First-principles data

Formula  System  Functional  Remark  1σ dispersion of the change in X-ray absorption centroid position at the oxygen K edge over 33 sites [eV]  O K-edge XAS centroid shift versus the same atom in the defect-free cell, averaged over 7 sites with 2 In neighbours [eV]  Site-averaged oxygen K-edge X-ray absorption centroid shift (4 sites bonded to 2 indium and 1 gallium atoms, each referenced to the same atom without the defect) [eV]  O K-edge XAS centroid shift versus the same atom in the defect-free cell, averaged over 11 sites with 3 In neighbours [eV]  Site-averaged oxygen K-edge X-ray absorption centroid shift (3 sites bonded to 1 indium and 1 gallium atoms, each referenced to the same atom without the defect) [eV]  Site-averaged oxygen K-edge X-ray absorption centroid shift (7 sites bonded to 1 indium and 2 gallium atoms, each referenced to the same atom without the defect) [eV]
amorphous In-Ga oxide (In:Ga = 2:1)  hydroxyl's O at interstitial H (charge +1)  r2SCAN with half a core hole  such values missed their lab check; a learned potential made the glass; some sites include a lasting rearrangement of the glass  0.26  1.16  1.22  1.42  1.40  1.33